Calculated properties

Na1 P1 Sn1 [P6₃mc]; DFT-PBE; lowest optical phonon at the zone centre (negative if imaginary) 32.47 cm⁻¹
wurtzite indium antimonide, (0001) plane strained biaxially by -1%; DFT-PBEsol; lowest optical phonon at the zone centre (negative if imaginary) 28.94 cm⁻¹